Computed values

Q: What does harmonic phonons (r2SCAN+U, with PBE+U's Born charges) give for F6 Pa1 V1 (Fm-3m)?
A: The lowest optical phonon at Γ (negative if imaginary) by r2SCAN+U is -19 cm⁻¹, the highest phonon at Γ without the LO shift by r2SCAN+U is 586 cm⁻¹, the lowest phonon among the waves that double the cell (negative if imaginary) by r2SCAN+U is -18 cm⁻¹, the most imaginary phonon (negative, or 0 if there is none) by r2SCAN+U is -19 cm⁻¹ and the top of the phonon spectrum by r2SCAN+U is 590 cm⁻¹.